Computed values

compound, symmetry, case, functional, remark, result
CsAuCdSe2, C2/m, "neutral Au vacancy, 30-atom cell, from the pure elements", r2SCAN+D4, doubtful: it includes the strain energy of another functional's geometry, defect formation energy 1.4 eV
Ag8In2Sn, C2/m, "(110) surface, 8.1 Å film", HSE06, -, density of states within about 0.2 eV of the Fermi level 0.279 states/eV per atom
trigonal FeCoNi₂, P3̄m1, "(101̄0) surface, 8.5 Å film", HSE06, -, density of states within about 0.2 eV of the Fermi level 0.353 states/eV per atom; spin polarisation near the Fermi level -27.11 %; largest spin moment on one atom 3.311 μB
CsMnCl3, Pm-3m, "neutral Cs vacancy, 40-atom cell", revPBE0, -, calculated widest gap near the Fermi level 4.280 eV; net spin moment of the cell 1 μB; largest spin moment on one atom 4.521 μB
tetragonal Ti₂TaNbN₄, I4/mmm, "(100) surface, 8.6 Å film", HSEsol, -, density of states within about 0.2 eV of the Fermi level 0.364 states/eV per atom
orthorhombic V₃C, Pnma, -, PBEsol, -, energy of formation -0.4 eV per atom
La5In3O, Fmmm, "Zn substituting for In (9-fold site), 1 in 12", r2SCAN, -, lattice constant a 12.14 Å; lattice constant b 12.08 Å; lattice constant c 15.02 Å; mean distance from the doped site to its 9 nearest neighbours 3.319 Å; change in volume per atom -0.870 %
tetragonal FeCu₄S₄, I4̄2m, -, MACE-MPA-0 (machine-learned potential), -, elastic constant C44 44.19 GPa; Poisson's ratio (Hill average) 0.265; longitudinal speed of sound in a polycrystal 4.844 km/s; transverse speed of sound in a polycrystal 2.740 km/s; elastic Debye temperature 354.7 K